Calculated properties

orthorhombic URe₂
functional: r²SCAN
volume-normalized absorption cross section of a small nanosphere in water (400–700 nm): 9.0 μm²/μm³
volume-normalized absorption cross section of a small nanosphere in water (700–1350 nm): 2.8 μm²/μm³

BaGe₂O₂N₂ [Pbcn]
functional: r²SCAN
nitrogen electric field gradient (V_zz): -5.82 ×10²¹ V/m²
electric field gradient asymmetry η at the nitrogen nucleus: 0.07
magnitude of e²qQ/h at the N site: 2.88 MHz
highest nuclear quadrupole resonance frequency of nitrogen: 2.21 MHz